Ge4Mo2NbSi4W [P1] by revTPSS → D(E) averaged from about 0.4 eV below to about 0.4 eV above E_F 0.268 states/eV per atom
ordered In0.5Ga0.5N [R3m] by r2SCAN → cell parameter a 3.359 Å, lattice parameter c 16.59 Å
O6Pb2TiZr [Amm2], (010) surface, slab thickness = 4.0 Å by PBE → mean NN distance 1.983 Å, film thickness measured between the outermost atomic centers 3.629 Å, separation of the closest pair of atoms 1.767 Å
CO8Si3 [C2] by PBEsol → electron band mass 0.53 m_0
KNaO6Sb2 [R3], neutral antimony vacancy defect (Vac_Sb) (site 1 of 2), 30 atoms per supercell by PBE → average displacement of first-nearest-neighbor atoms away from the defect site 0.232 Å, maximum host-atom displacement 0.674 Å
ordered InAs0.5Sb0.5 [P3m1], (11-20) surface, slab thickness = 9.0 Å by PBE → mean NN distance 2.700 Å, film thickness measured between the outermost atomic centers 7.670 Å, separation of the closest pair of atoms 2.631 Å
ordered Ge0.75Si0.25O2 [R-3], aluminum atom occupying a germanium lattice site (Al_Ge), 1/6 substitution by r2SCAN → cell parameter a 6.495 Å, lattice parameter c 8.179 Å, ⟨d⟩ from the doped site to its 6 NNs 1.940 Å, atomic volume change ΔΩ/Ω_0 -0.248 %
MoSe2, vanadium atom occupying a molybdenum lattice site in a sheet, 14.3% V doping by PBEsol → E_vac − E_F 5.41 eV
HNi, (001) thin film, ca. 7 Å thick, outermost nickel exchanged for vanadium by PBE → D(E) averaged from about 0.2 eV below to about 0.2 eV above E_F 0.692 states/eV per atom
monoclinic HfO2, (001) surface, slab thickness = 7.9 Å by HSE06@PBE → valence band maximum below the vacuum level 8.44 eV
Ga2SiTe [P3m1], (11-20) surface, slab thickness = 4.1 Å by PET-MAD-S 1.6 (machine-learned potential) → γ_surf 0.53 J/m2
AgPb3 [Fm-3m] by LDA → average volume per atom 26.0 Å3/atom
AlAs3Ga2In3P3 [P31m], (10-10) surface, slab thickness = 6.2 Å by PET-OMAD-S+D3(BJ) (machine-learned potential) → γ_surf 0.81 J/m2
CdO3Sn [C2/m] by PBEsol (remark: doubtful) → static dielectric constant 12.8
dhcp Al [P63/mmc], (0001) surface, slab thickness = 4.7 Å by SCAN → γ_surf 0.88 J/m2; vs measured: Al (Fm-3m): mean surface energy 0.98 J/m²
AsGaInP [P3m1], (11-20) surface, slab thickness = 8.1 Å by PBE+D4 → valence band maximum below the vacuum level 5.20 eV